Calculated properties

Within r2SCAN, hexagonal La3CuO5 (P63/mmc) is found to have an energy of formation of -2.86 eV per atom.
monoclinic BaV3NS4 (Cm) was studied in r2SCAN, where its energy of formation equals -1.35 eV per atom.